DFT results

Ga vacancy point defect near the junction of GaN(0001) and Al<sub>0.25</sub>Ga<sub>0.75</sub>N lattice-coherent with it in the plane (interface 2: N-polar GaN(000-1) in contact with Al<sub>0.25</sub>Ga<sub>0.75</sub>N, site 3.5 Å into Al<sub>0.25</sub>Ga<sub>0.75</sub>N with 4 N neighbours) was studied in r²SCAN (remark: one site in one model; shallow levels aren't counted), where its stable charge with the Fermi level at the VBM of GaN equals 0.00 e and its stable charge with the Fermi level at the CBM of GaN equals -3 e.